DFT results

When the cesium copper manganese bromide CsCuMnBr6 (P1) is calculated with r2SCAN+U+rVV10, the volume is 29.9 Å³ per atom.
When the cobalt rhodium titanium selenide CoRhTiSe4 (Cm) is calculated with r²SCAN, the volume is 18.7 Å³ per atom.
When the scandium plutonium oxide ScPuO3 (Pnma) is calculated with r2SCAN+U, the volume is 12.9 Å³ per atom.
When the tantalum nickel germanide Ta4NiGe (I422) is calculated with r²SCAN, the volume is 16.1 Å³ per atom.
When the Ti-V-Ir compound Ti5VIr4 (Pmma) is calculated with r²SCAN, the volume is 15.0 Å³ per atom.
When MnGa2I4Br4 (C2/m) is calculated with r2SCAN+U+rVV10, the volume is 35.6 Å³ per atom.
We ran r2SCAN+rVV10 on the barium strontium manganese sulfide BaSrMnS3 (Pnma) and found that its volume is 25.3 Å³ per atom.
When C13H17NOS (P-1) is calculated with r2SCAN+rVV10, the volume is 8.9 Å³ per atom.
When the barium gold tin antimonide Ba2Au6SnSb (C2/m) is calculated with r²SCAN, the volume is 26.8 Å³ per atom.
We ran r2SCAN+U on Mg2Mn2Ta2O9 (P-3c1) and found that its volume is 11.3 Å³ per atom.
When the Ti-Ta-Sn compound TiTa2Sn (P4/mmm) is calculated with r²SCAN, the volume is 18.3 Å³ per atom.
We ran r²SCAN on the La-Ni-Al compound LaNiAl4 (Pmma) and found that its volume is 18.3 Å³ per atom.